crystal & space group & case & functional & remark & result \\
\hline
hydrogenated amorphous silicon carbide (SiC:H) with 42% H (modelled as Si40C44H60) & - & reaction Si-CH3 + HBr → Si-Br + CH4 of one molecule with one Si-CH3 bond, at one 1.89 Å bond picked for a low product, with the attacked Si bonded to 4 C, and the leaving C to 3 H and 1 Si at angles of 104°, 109° and 122° to the bond & r2SCAN+rVV10 & the glass is a bond-switching model; the highest of 2 saddles; a higher saddle may lie on the way & zero-point correction to ETS, with the free gas and the empty glass as reference 0.03 eV \\
F⁻/NH4⁺-driven aqueous cleavage of the Si-O bond in the SiO_xN_y model cluster Si(NH2)3-OSiH3 & - & with 3 extra water molecules treated explicitly, 1 mol L⁻¹ preassembled etchant, via an associative pathway & PBE0-D3(BJ)/SMD//B3LYP-D4 & this method missed its lab check; the change with temperature is unreliable; probably overstates the barrier, as another protonated group would leave first & log10 of the Eyring rate constant per bond (s⁻¹) at 80 °C and 1 M preassociated etchant 2.6 \\
amorphous In-Ga-Zn oxide (In:Ga:Zn = 3:1:1) & - & O atom (bonded to 4 In; 2.93 Å from the defect) at an O vacancy holding one H (charge +1; as H on metal; the missing O was bonded to 2 In, 1 Ga and 1 Zn; nearest metals Ga at 1.8 Å, Zn at 2.3 Å, In at 2.6 Å, In at 2.9 Å and In at 3.1 Å) & DFT (r2SCAN) & such values missed their lab check; a learned potential made the glass & ¹⁷O C_Q 1.89 MHz; ηQ 0.27 \\
β-Si3N4 (0001) surface with NH2 and NH densities of 6.0 and 6.0 nm⁻², respectively & - & reaction N-SiHCl2* + NH2 → N-SiHCl(NH2)* + Cl (ligand's substitution by a radical; following N-H* + SiHCl3 → N-SiHCl2* + HCl; the grafted Si is bonded to one NH of the surface), slab model with a 1.50 nm² lateral cell & transition-state theory on RPBE//r2SCAN+rVV10 & not checked against measurements; a barrierless path may exist; a higher saddle may lie on the way; a lower path may exist & log10 r (r in s⁻¹ per free site), from the gas phase at 1 Torr and 100 °C -4.5; log10 r (r in s⁻¹ per free site), from the gas phase at 1 Torr and 200 °C -3.0; log10 r (r in s⁻¹ per free site), from the gas phase at 1 Torr and 300 °C -2.1; log10 r (r in s⁻¹ per free site), from the gas phase at 1 Torr and 400 °C -1.4 \\
m-zirconium(IV) oxide & - & Os-on-Zr substitution (Os(Zr)), charge +3, spin 1/2, about C1 symmetry, nucleus: Os with 7 O at 1.82 to 2.20 Å, part of the defect and with the most spin & DD-PBE0 on HSE06 geometries & - & atomic spin population (Voronoi partitioning) 0.647 electrons \\
the reaction Ti(CH3CH(CH3)O)4* → Ti(CH3CH(CH3)O)3* + CH3CH(CH3)O* on Si-terminated C54-TiSi2(111) precovered with 13.2 H per nm² & - & 1.82 nm² cell & harmonic transition-state theory on optB88-vdW//rev-vdW-DF2 & the same calculation in rev-vdW-DF2 missed its lab check on clean surfaces' barriers; the surface itself rearranges; the layer has a lower arrangement that the search missed; the saddle has no imaginary mode on a rigid slab; the search may have missed a lower arrangement of the layer; may include a further rebuilding of the surface; may be too fast, as any rise to the separated fragments isn't counted & log10 of the forward rate constant in s⁻¹ at 200 °C -0.9; log10 of the forward rate constant in s⁻¹ at 300 °C 1.6; log10 of the forward rate constant in s⁻¹ at 400 °C 3.3 \\
clean Cu2O(111) & - & ordered monolayer of the carboxylic acid C12H25NO2 (R-COOH → RCOO* + H*, R = 11-aminoundecyl, H* on a surface anion), 3.23 × 10¹⁴ molecules/cm², 1 per cell & optB88-vdW on rev-vdW-DF2 geometries & this kind of calculation missed its lab check; such changes were mostly too negative; a non-stoichiometric surface may be more stable; protons moved, so the layer isn't quite the equation's product; includes a rearrangement of the surface & surface-dipole contribution to the work function change on coating (vacuum-level step, no band bending) -2.15 eV \\
SiO2/Si(110) interface with a nearby oxygen vacancy & - & 0.7 Å into the amorphous SiO2 from interface 1, total charge 0, reaction: Si-Si + H2 → Si-H + H-Si & DFT (r2SCAN) & one path at one site in one model; may include a change elsewhere in the stack; only H's modes are counted; not checked against measurements & zero-point energy correction to the forward activation energy, with hydrogen -0.024 eV; zero-point vibrational energy (ZPVE) correction to the forward barrier height, deuterium case -0.017 eV; ZPE correction to the reverse activation energy (H) -0.089 eV; change in reverse barrier height due to zero-point energy, D case -0.063 eV; ZPE correction to the reaction energy (H) 0.065 eV; ZPE correction to the reaction energy (D) 0.046 eV \\
bixbyite diindium trioxide & Ia-3 & vacancy–N complex (V(In)–N(O)), charge 0, spin 1, on the In site with 6 O at a mean 2.19 Å, about C1 symmetry, nucleus: In with 6 O at 2.12 to 2.22 Å, 4.91 Å from the atom with the most spin & DD-PBE0 on HSE06 geometries & the isotropic part lacks core polarization & A_iso(¹¹⁵In) 5.09 MHz; anisotropic ¹¹⁵In hyperfine interaction constant b (A∥ = a + 2b) 0.55 MHz \\
two GaSe-type In2SeTe layers, Te-In-In-Se (from the bottom) on Se-In-In-Te (from the bottom), AbbA CbbC stacked & - & registry given bottom first, anions in caps & rev-vdW-DF2 & not checked against measurements; sensitive to the choice of valence shells & energy referenced to the AbbA BaaB stacking configuration 2.90 meV per unit cell; interlayer gap Δz between the interfacial atomic planes 3.241 angstrom \\
beta-gallium sesquioxide & - & N–Hf complex (N(O)–Hf(Ga)), charge 0, on the O site with 4 Ga at 1.87 to 2.07 Å and the Ga site with 6 O at 1.94 to 2.07 Å, atom: N with 3 Ga at 1.86 to 2.00 Å and 1 Hf at 2.10 Å, part of the defect & PBEsol ΔSCF on r2SCAN geometries & such values missed their lab check & N 1s binding energy minus that of nitrogen substituting for oxygen in charge state -1 0.36 eV \\
atomic nitrogen adsorbed on the Ru(0001) surface with 2.5 preadsorbed acetylacetonate ligands per nm² & - & 1.59 nm² cell, acac: acetylacetonate & RPBE//rev-vdW-DF2 & the same calculation in rev-vdW-DF2 missed its lab check on clean surfaces; the clean surface's cell may differ in width & weakening of adsorption relative to the clean surface (positive if weaker) 0.03 eV \\
cubic ZnS (F-43m) containing 1.6×10²¹ cm⁻³ substitutional Ga on Zn sites (6.25% site fraction) & - & periodically repeated neutral dopants, lattice constants fixed at the undoped r2SCAN values, no SOC & DFT (r2SCAN) & not checked against measurements; its carriers are neither clearly free nor bound; the conduction band edge is ill-defined & dopant-induced energy shift of the lowest level arising from conduction-band-edge splitting in the majority-spin channel -0.547 eV; majority-spin spectral weight of the lowest CBM sublevel 64 %; majority-spin energy shift due to doping of the second-lowest-lying level of the split conduction band bottom 0.570 eV; spectral weight of level 2 (second-lowest in energy) of the split conduction band edge, majority spin 35 % \\
TiF4 adsorbed on Al-terminated Al3Ti(110) precovered with 7.1 CH3 per nm² & - & 1.4 nm² cell & optB88-vdW//rev-vdW-DF2 & the same calculation in rev-vdW-DF2 missed its lab check on clean surfaces; the surface itself rearranges; the layer rearranges into a lower form than its reference; an adsorbed state may be short-lived; the layer has a lower arrangement that the search missed; the search may have missed a lower arrangement of the layer; the layer is metastable & ΔE_ads (negative for stable adsorption) -1.47 eV; weakening of adsorption relative to the clean surface (positive if weaker) 1.00 eV \\
FeCl2(10-14) slab & - & reaction Fe(CH3)* + Cl* + CH4(g) → Fe(CH3)2* + HCl(g) at a top Fe atom (originally bonded to 5 Cl), periodic surface cell, 1.50 nm² in area & RPBE//r2SCAN+rVV10 & not checked against measurements; another spin state is close in energy; includes a rearrangement of the surface; its electronic state is in doubt & ΔE of ligand uptake 1.10 eV \\
(101)-oriented alpha-cristobalite SiO2 with 4.9 Q3 Si-OH surface sites per nm² & - & band of the C-H stretch of CH bonded to two C and Hf (5 modes per cell) at the reacting site before the step O-Hf(C5H5)(OH)2* + H2O → O-Hf(OH)3* + CpH (earlier: HfCp(NMe2)3 binds at O-H and loses NMe2 as HNMe2, then H2O replaces the grafted group's NMe2 with OH, releasing HNMe2 (twice)), computational cell 1.6 nm² in area & r2SCAN+rVV10 & - & mean bond distance of the stretching bonds 1.082 angstrom; bond-projected interatomic force constant in Cartesian coordinates 33.6 eV/Å² \\
amorphous indium gallium oxide with an atomic In:Ga ratio of 1:5 & - & H atom (neighbours Ga at 1.55 Å (which has 3 O); nearest O at 2.62 and 2.77 Å) at interstitial H (charge -1; as H on metal; nearest metals Ga at 1.6 Å, Ga at 2.9 Å, In at 3.4 Å, In at 3.4 Å and Ga at 3.5 Å) & LAK on r2SCAN geometries & such values missed their lab check, which had only other elements; a learned potential made the glass; usually not the lowest form at this charge & ²H quadrupole coupling constant C_Q 0.082 MHz; ηQ 0.01 \\
2H-MoTe2 (P63/mmc) with 12.5% of the Mo atoms replaced by Re (1.6×10²¹ cm⁻³) & - & bulk layered material, dopants in the neutral charge state, periodically repeated, pristine-host r2SCAN+rVV10 cell, C2v (mm2) point symmetry at the dopant site, without SOC & LAK on r2SCAN+rVV10 geometries & not checked against measurements; another form is close in energy, and other methods may prefer it & energy of the conduction valley at K relative to the band edge in the undoped host 0.171 eV; K valley depth below the valence band maximum (undoped host) 0.025 eV; shift on doping of the K hole-valley depth below the valence band maximum -0.068 eV \\
an O vacancy with added H near the interface of SiO2 on the polar faces of GaN & - & 1.4 Å into the amorphous SiO2 from interface 2, the N face, (000-1), of GaN against SiO2 & hybrid DFT (HSE06) & one site in one model; one charge is only metastable; the passivant doesn't stay bonded at the defect; this method missed its lab check & thermodynamic charge-state transition energy (+1/0) from the valence band top of GaN 4.33 eV \\
adsorbed Cr monomer at a type-B step (triangular microfacet) on Ir(111) & - & - & transition-state theory on PBEsol with r2SCAN+rVV10's prefactor & the same calculation in r2SCAN+rVV10 missed its lab check on barriers & rate constant k(25 °C) per path for hops along the step's lower edge 930000 s⁻¹; rate constant k(100 °C) per path for hops along the step's lower edge 1.7e+07 s⁻¹; rate constant k(250 °C) per path for hops along the step's lower edge 4.7e+08 s⁻¹; rate constant k(400 °C) per path for hops along the step's lower edge 3e+09 s⁻¹ \\
gas-phase proton-transfer reaction SiH2Br2 + H2 → SiH3Br + HBr & - & - & transition-state theory with Eckart tunneling on ωB97M-V//ωB97X-D3(BJ) & this method missed its lab check on rates & log₁₀ reaction probability per collision (100 °C, high-pressure limit) -32.6; log₁₀ reaction probability per collision (200 °C, high-pressure limit) -26.4; log₁₀ reaction probability per collision (300 °C, high-pressure limit) -22.3; log₁₀ reaction probability per collision (400 °C, high-pressure limit) -19.4 \\
diamond cubic Si & Fd-3m & Au on Si's site next to Ga on Si's site, charge +1, spin 1/2, about Cs symmetry, nucleus: Au with 3 Si at 2.42 to 2.44 Å and 1 Ga at 2.64 Å, part of the defect, 2.42 Å from the atom with the most spin & PBEsol on HSE06 geometries & transition-metal guests' couplings missed their lab check & ¹⁹⁷Au isotropic hyperfine coupling constant -14.0 MHz; ¹⁹⁷Au hyperfine anisotropy parameter (A∥ − a_iso)/2 12.6 MHz \\
indium gallium zinc oxide (InGaZnO4) & P2/m & F–Hf complex (F(i)–Hf(In)), cation-ordered structure, In site coordinated by 6 O, average distance 2.19 Å, total magnetic moment 1 μB for q = +1 and 0 μB for q = 0, metastable configuration for q = +1 & DD-r2SCAN + one-dimensional multiphonon theory with HSE06 coupling & one vibration describes it poorly; from an extrapolated curve; such values missed their lab check badly, and real capture can be far faster & direct NMP hole capture cross section, 300 K, charge state 0 8.9e-15 cm² \\
hafnium(IV) oxide (HfO2) & Pca21 & In-on-Hf substitution (In(Hf)), charge -2, spin 1/2, about C1 symmetry, nucleus: O with 2 Hf at 1.97 to 2.06 Å and 1 In at 2.29 Å, 2.29 Å from the atom with the most spin & r2SCAN on HSE06 geometries & this charge is never the stable one; the electron may be partly the host's own & electric quadrupole interaction constant eQV_zz/h of O-17 1.68 MHz; atomic spin population (Voronoi partitioning) 0.045 electrons \\